First-principles data

Q: What does DFT (r2SCAN) give for cubic Ir2Np (space group Fd-3m)?
A: The energy of formation is -0.71 eV per atom.

Task: estimate the hybrid DFT (HSE06) result for Gd2BiO2 (space group I4/mmm) (+1.5% shear strain between [001] and [100]).
Answer: net moment 2.80 μB per atom

Q: What does DFT (LDA) give for AsSeCl (space group P21/m) (remark: without LO-TO splitting)?
A: The top optical phonon is 276 cm⁻¹.

Task: estimate the hybrid DFT (HSE06) result for monoclinic lanthanum gadolinium oxide (LaGdO3) (space group P2/c) (remark: doubtful: it includes the strain energy of another functional's geometry).
Answer: energy of formation -3.50 eV per atom